Within RPBE + a Boltzmann size-effect model, NbRh3 [Pm-3m] (averaged over orientations, single crystal with fully diffuse surfaces) (remark: not checked against measurements; its bulk resistivity comes from a calculation that missed its lab check) is found to have an electrical resistivity at T = 295 K for a square cross-section interconnect line with 5 nm width of 28.6 uOhm cm, an electrical resistivity at T = 295 K for a square cross-section interconnect line with 10 nm width of 19.2 uOhm cm, an electrical resistivity at T = 295 K for a square cross-section interconnect line with 20 nm width of 14.3 uOhm cm and an electrical resistivity at T = 295 K for a square cross-section interconnect line with 50 nm width of 11.4 uOhm cm.
Within r2SCAN + a Boltzmann size-effect model, TiNi2Cu [Pmmn] ((011) top surface, current in that plane and perpendicular to [100], single crystal with fully diffuse surfaces, with the a axis shorter than b) (remark: not checked against measurements; its bulk resistivity comes from a calculation that missed its lab check) is found to have an electrical resistivity at T = 295 K for a square cross-section interconnect line with 5 nm width of 55.1 uOhm cm, an electrical resistivity at T = 295 K for a square cross-section interconnect line with 10 nm width of 36.8 uOhm cm and an electrical resistivity at T = 295 K for a square cross-section interconnect line with 20 nm width of 27.5 uOhm cm.
Within r2SCAN + a Boltzmann size-effect model, Ti3SiC2 [P63/mmc] ((10-10) top surface, current in that plane and perpendicular to [-12-10], single crystal with fully diffuse surfaces) (remark: not checked against measurements; its bulk resistivity comes from a calculation that missed its lab check) is found to have an electrical resistivity at T = 295 K for a square cross-section interconnect line with 5 nm width of 42.6 uOhm cm, an electrical resistivity at T = 295 K for a square cross-section interconnect line with 10 nm width of 33.9 uOhm cm and an electrical resistivity at T = 295 K for a square cross-section interconnect line with 20 nm width of 28.9 uOhm cm.
Within r2SCAN + a Boltzmann size-effect model, delta-Pd$_{2}$Al$_{3}$ [P$\bar{3}$m1] (single-crystalline, (10$\bar{1}$0) top surface, I ∥ [$\bar{1}$2$\bar{1}$0], specularity parameter p = 0 at all surfaces) (remark: not checked against measurements; its bulk resistivity comes from a calculation that missed its lab check) is found to have an electrical resistivity at T = 295 K for a square cross-section interconnect line with 5 nm width of 30.0 uOhm cm, an electrical resistivity at T = 295 K for a square cross-section interconnect line with 10 nm width of 17.9 uOhm cm and an electrical resistivity at T = 295 K for a square cross-section interconnect line with 20 nm width of 11.7 uOhm cm.